2H-aluminum nitride, phosphorus atom occupying a nitrogen lattice site (P<sub>N</sub>), spin-polarized, total moment 0 μB at charge state +2 and 1 μB at charge state +1, not the lowest-energy structure but a metastable one at charge state +2; HSE06 + one-dimensional multiphonon theory (remark: a lower electronic state was found; one vibration describes it poorly; such values missed their lab check badly, and real capture can be far faster); direct multiphonon hole capture cross-section at 300 K, charge state +1 8.6e-21 cm²; direct multiphonon hole capture cross-section at 450 K, charge state +1 7.1e-19 cm²; direct multiphonon hole capture coefficient at 300 K for the defect in charge state +1 8e-14 cm³/s; E<sub>a</sub>(σ<sub>p</sub>) near 300 K, q = +1 before capture 0.34 eV
adsorbate-free Co (0001) facet, surface Co atom (bonded to 9 Co, and to O of the adsorbate; 0.1 Å above the adsorbate-free surface's top heavy atom; one of 3 alike) beside the adsorbed product of the step MoO2Cl2 → MoO2Cl* + Cl*, 1.19 nm⁻² coverage; r2SCAN+rVV10 (remark: the product may have lower forms); min. Co-Co bond distance 2.45 Å; maximum Co–Co bond length 2.51 Å; surface–adsorbate Co–O bond length 2.10 Å
Re_5 on one layer of hexagonal BN (h-BN), lowest-energy geometry found, no chemical reaction with the support; rev-vdW-DF2 (remark: the same calculation in r2SCAN+rVV10 missed its lab check); cluster binding energy per atom vs. separated adatoms on the surface (positive = bound) 3.94 eV; dissociation energy for loss of one atom as an isolated adatom 5.51 eV; formation energy per metal atom (reference: bulk metal) 3.95 eV; binding energy per atom relative to free atoms (positive = bound) 4.13 eV; splitting energy into 3-atom + 2-atom adsorbed clusters 6.34 eV
first intermediate in the aqueous cleavage of the Si-O bond of Si(C6H5)(OH)2-OSiH3 (a cluster model of a low-k film or a silane's monolayer) by HF, 3 further explicit waters, etchant at 1 mol/L, associative path; at this point: adduct; B3LYP-D4/C-PCM; Si–O distance to the leaving group 1.805 Å; length of the new Si-F bond 1.758 Å; angle between the newly formed bond and the leaving-group bond 176 degrees
amorphous InGaZnO_x (In/Ga/Zn molar ratio 3/1/1), In atom (neighbours O at 2.09, 2.11, 2.12, 2.16, 2.19 and 2.29 Å; nearest metal Zn at 3.25 Å; 2.58 Å from the defect) at interstitial H (charge +1; as a hydroxyl; nearest metals In at 2.6 Å, In at 2.6 Å, In at 2.6 Å, Ga at 2.7 Å and In at 2.8 Å); r2SCAN ΔSCF (remark: not checked against measurements; a learned potential made the glass; includes a lasting rearrangement of the glass; without the cell's charged background, about 0.2 eV higher per unit of positive charge); In 3d chemical shift in binding energy, referenced to the average of all In sites in the defect-free film 0.05 eV
CH<sub>3</sub>CHI adsorbed on Ir(111) already carrying 2.9 CH<sub>2</sub>CHCH<sub>2</sub> adsorbates per square nanometre, supercell area of 1.03 nm²; optB88-vdW//rev-vdW-DF2 (remark: the same calculation in rev-vdW-DF2 missed its lab check on clean surfaces); formation energy relative to CH<sub>4</sub>(g), HI(g) and H<sub>2</sub>(g) 0.84 eV
gas-phase ligand exchange via proton transfer WBr5 + (CH3)3CNH2 → W((CH3)3CNH)Br4 + HBr; r2SCAN-D4//ωB97X-D3(BJ) (remark: the same calculation in ωB97M-V missed its lab check on transition metals' reaction enthalpies; strong spin-orbit coupling is left out); ΔH of reaction at 298 K -10.2 kJ mol⁻¹
H-decorated C_O defect in the near-interface region of a-Al<sub>2</sub>O<sub>3</sub> on bixbyite In<sub>2</sub>O<sub>3</sub>(001), in the bixbyite In<sub>2</sub>O<sub>3</sub> region, d = 2.5 Å from interface 1; HISS (remark: one site in one model; the defect moves or rebonds away from this site; an unsure charge correction; the passivant doesn't stay bonded at the defect; includes a wider rearrangement of the stack; its depth differs with its charge; not checked against measurements); energy gained by binding a free H atom with the Fermi level at the top of the valence band of bixbyite In<sub>2</sub>O<sub>3</sub> 6.64 eV; energy cost of removing the bound H as a free atom with E<sub>F</sub> at mid-gap of bixbyite-phase In<sub>2</sub>O<sub>3</sub> 4.86 eV
Si<sub>2</sub>N<sub>2</sub>O layer on the (001) surface of silicon, O atom (bonded to 2 Si at 1.59 to 1.60 Å with an angle of 120°; 3.8 Å from the defect's centre; 4.0 Å into the amorphous Si2N2O from the interface) at an N vacancy (charge +1; 0.7 Å into the amorphous Si2N2O from the interface) in a stack; PBEsol ΔSCF on HSE06 geometries (remark: atoms' shifts narrowly missed their lab check; one small model of the interface; atoms move off their sites); core-level shift (CLS) of O 1s from its mean binding energy inside the pristine (defect-free) amorphous Si<sub>2</sub>N<sub>2</sub>O 0.71 eV; O 1s ΔBE (initial-state part, ref. mean BE inside a-Si<sub>2</sub>N<sub>2</sub>O without the defect) 0.56 eV; final-state term in ΔE<sub>B</sub>(O 1s), taking the interior mean of the defect-free amorphous Si<sub>2</sub>N<sub>2</sub>O as zero 0.15 eV
bare Si<sub>0.5</sub>Ge<sub>0.5</sub>(001)-2×1, band of the umbrella of SiH3 bonded to Si (one mode per cell) at the reacting site after the step Si2H6(g) → Si2H5* + H* (at the two atoms of one dimer (bare Si and bare Si)), 2.5 nm² surface cell; rev-vdW-DF2 (remark: not checked against measurements; the product may have lower forms); per-cell infrared absorption intensity for light polarized normal to the surface 1.3 km/mol
hafnium oxide (HfO<sub>2</sub>) (Pca2<sub>1</sub>, no. 29), magnesium-titanium pair (Mg<sub>Hf</sub>–Ti<sub>Hf</sub>), -1 charge state, S = 1/2, symmetry close to C1; DD-PBE0 on HSE06 geometries (remark: this charge is never the stable one; the electron may be partly the host's own); N↑ − N↓ summed over all Hf atoms -0.02 electrons; N↑ − N↓ summed over all Mg atoms -0.01 electrons; N↑ − N↓ summed over all O atoms 1.03 electrons; N↑ − N↓ summed over all Ti atoms 0.00 electrons
monoclinic gallium oxide, calcium-nitrogen pair (Ca<sub>Ga</sub>–N<sub>O</sub>), charge +3, spin 1/2, on the O site with 3 Ga at a mean 1.91 Å and the Ga site with 6 O at a mean 2.00 Å, about C1 symmetry, nucleus: O with 1 N at 1.36 Å and 2 Ga at 2.02 to 2.15 Å, 1.36 Å from the atom with the most spin; r2SCAN on HSE06 geometries (remark: in a test radical the isotropic part was over 25% off the all-electron value); ¹⁷O isotropic hyperfine coupling constant -25.8 MHz; ¹⁷O anisotropic hfi parameter (A∥ − a)/2 -22.7 MHz